Calculated properties

With PBE, we obtain for WC-type molybdenum monophosphide (+2% biaxial strain in the (10-10) plane, other dimensions held) a mean distance to the nearest neighbour of 2.488 Å, a shortest distance from Mo to its first shell of neighbours of 2.488 Å and a longest distance from Mo to its first shell of neighbours of 2.499 Å.
Calculations on RbNiCl3 (P63/mmc) (-2.25% biaxial strain in the (0001) plane, other dimensions held) with PBE yield a mean distance to the nearest neighbour of 2.621 Å, a shortest distance from Ni to its first shell of neighbours of 2.407 Å and a longest distance from Ni to its first shell of neighbours of 2.407 Å.
With PBE, we obtain for LiNbSO (Pmm2, No. 25) (-2.4% uniaxial strain along [100], other dimensions held) a mean distance to the nearest neighbour of 2.064 Å, a shortest distance from S to its first shell of neighbours of 2.370 Å and a longest distance from S to its first shell of neighbours of 2.394 Å.
With PBE, we obtain for a 2D sheet of Pb3Ge5S3Se5 (on the lattice of Sn3Ge5S3Se5) a mean distance to the nearest neighbour of 2.579 Å, a height between the outermost atoms of 8.807 Å and a mean distance from the Pb site to its 3 nearest neighbours of 2.834 Å.
Calculations on ordered Zr0.5Ti0.5O2 (Pmn2_1, No. 31) (+4.5% shear strain between [100] and [010]) with PBEsol yield a mean distance to the nearest neighbour of 1.884 Å, a shortest distance from O to its first shell of neighbours of 1.791 Å and a longest distance from O to its first shell of neighbours of 2.112 Å.
Calculations on Sr3Zr2TiO9 (strontium zirconium titanium oxide) (Cmmm, No. 65) (+1.5% shear strain between [010] and [100]) with PBEsol yield a mean distance to the nearest neighbour of 2.119 Å, a shortest distance from Ti to its first shell of neighbours of 1.920 Å and a longest distance from Ti to its first shell of neighbours of 2.023 Å.
With PBE, we obtain for a 2D sheet of indium(II) selenide (-2% biaxial strain in its plane) a mean distance to the nearest neighbour of 2.662 Å, a height between the outermost atoms of 5.462 Å, a shortest distance from In to its first shell of neighbours of 2.662 Å and a longest distance from In to its first shell of neighbours of 2.820 Å.
Calculations on CuAl7 (C2/m) (-3.6% biaxial strain in the (001) plane, other dimensions held) with r2SCAN yield a mean distance to the nearest neighbour of 2.680 Å, a shortest distance from Al to its first shell of neighbours of 2.673 Å and a longest distance from Al to its first shell of neighbours of 2.794 Å.